Computed values

bare AlN(10-10), surface Al atom (bonded to H and 3 N; 0.1 Å above the adsorbate-free surface's top heavy atom; one of 2 alike) beside reacted Si2H6 (split into H4Si2 (on N) and 2 × H (on Al)), coverage 1.08 per nm²
functional: HSE06 ΔSCF on r2SCAN+rVV10 geometries
remark: its lab check passed, but had no case like this; other products may be lower
Al 2p3/2 core-level shift with respect to the substrate line: 0.36 eV

am-Al2O3 with a surface OH concentration of 7.2 per nm², surface Al atom (bonded to 4 O, and to N of the adsorbate; 1.7 Å below the adsorbate-free surface's top heavy atom) beside intact adsorbed Zr(NEtMe)4, adsorbate coverage of 0.45 per nm²
functional: PBEsol ΔSCF on r2SCAN+rVV10 geometries
remark: its lab check passed, but had no case like this; one small patch, and a learned potential made the glass; the surface is metastable, as it has a lower form; at best metastable, as a reacted form is lower; a bond of the surface opens
Al 2p3/2 core-level shift with respect to the substrate line: 0.32 eV